Simulation summary

1. niobium tetratelluride(100) surface (P4/mcc, No. 124), 13.0 Å film: r²SCAN mean nearest-neighbour (NN) spacing 2.893 Å, height difference between the highest and lowest nuclei in the film 10.76 Å, separation of the closest pair of atoms 2.862 Å
2. Ba2HgAsBi(100) surface (Cmc21, No. 36), 4.8 Å film: HSE12 E_vac − E_VBM 2.8 eV
3. SnZrCa2P3N (Pm, No. 6): HSE06 theoretical band-gap energy 0.0 eV
4. Cd2Cs2SPo2 (C2/m, No. 12), neutral native Cd interstitial (Cd_i), 28-atom cell, from the pure elements: r2SCAN+D3(BJ) formation enthalpy 1.5 eV
5. Pt3PdNi4 (P4mm): MACE-MPA-0 (machine-learned potential) volume 13 Å³ per atom
6. titanium monosilicide (Cmcm, No. 63): GGA-PBEsol average DOS within approximately ±0.4 eV of the Fermi level 0.458 states/eV per atom
7. Mo5Ta4Ti (P4/mmm, No. 123): r²SCAN lattice constant a 3.208 Å, c-axis length 15.99 Å, mass per unit volume 12.62 g/cm3, mean nearest-neighbour (NN) spacing 2.773 Å, separation of the closest pair of atoms 2.758 Å
8. Mg2VO4 (Fd-3m), Ti substituting for Mg, 1 in 8: r²SCAN average DOS within approximately ±0.4 eV of the Fermi level 0.248 states/eV per atom, spin polarisation near the Fermi level 99.53 %, total magnetization of the cell 6 μ_B, maximum site-projected spin moment 1.449 μ_B